Calculated properties

Formula & Space group & Theory & Bulk modulus [GPa] \\
\hline
tetragonal Zr4NbC4 & I4/m & PET-OMat-S (machine-learned potential) & 183 \\